Simulation summary

La2Si2O7 glass, reaction La-O + H2O → La-OH + H-O of one molecule with one La-O bond, one typical site with d(La–O) = 2.51 Å, CN(attacked La) = 7 O, CN(leaving O) = 1 Si + 2 La, angles at O = 97° and 136° to this bond by transition-state theory on r²SCAN+rVV10 (remark: not checked against measurements; a learned potential made the glass; other bonds change too; the search is unsure in glasses with a metal; no tunnelling or back reaction) -> log10 of the rate constant in s⁻¹ from the pre-reaction complex at 400 °C 9.2, log10 per-bond rate (s⁻¹, equilibrated with 1 bar of gas, 400 °C) 2.7, log10 of the rate constant in s⁻¹ from the pre-reaction complex at 900 °C 11.2, log10 per-bond rate (s⁻¹, equilibrated with 1 bar of gas, 900 °C) 3.9
migration of the C atom deeper into Ta at its (110) surface, 1.6 × 10¹⁴ C atoms/cm², from the preferred adsorption site to the preferred site up to 2.15 Å below the surface by BEEF-vdW + harmonic transition-state theory on rescaled rev-vdW-DF2 geometries and vibrations -> log₁₀ k (T = 200 °C, k in s⁻¹) -1.3, log₁₀ k (T = 300 °C, k in s⁻¹) 1.2, log₁₀ k (T = 400 °C, k in s⁻¹) 3.0
amorphous SiN:H containing 20 at.% hydrogen (modeled as Si44N62H26), reaction Si-H + NH3 → Si-NH2 + H2 of one molecule with one Si-H bond, cleavage of one 1.48 Å bond chosen for a low-lying transition state, the Si under attack having one H neighbor at 1.48 Å and three N at 1.72, 1.73 and 1.75 Å, the leaving H bonded to 1 Si by transition-state theory on r²SCAN+rVV10 (remark: not checked against measurements; the glass is a bond-switching model; may be several orders of magnitude too high; the highest of 2 saddles; rough, as the saddle's unstable mode wasn't resolved; no tunnelling or back reaction) -> log10 of the rate constant in s⁻¹ from the pre-reaction complex at 25 °C 2.3, log10 per-bond rate (s⁻¹, equilibrated with 1 bar of gas, 25 °C) -12.2
outward F diffusion at Al3Sc(111) (Al/Sc termination), initial state: most stable subsurface site down to 2.15 Å, final state: most stable surface site, 1.1 F atoms nm⁻² by r²SCAN+rVV10 + harmonic transition-state theory on rescaled rev-vdW-DF2 geometries and vibrations (remark: not checked against measurements) -> log₁₀ k (T = 200 °C, k in s⁻¹) 11.4, log₁₀ k (T = 300 °C, k in s⁻¹) 11.6, log₁₀ k (T = 400 °C, k in s⁻¹) 11.7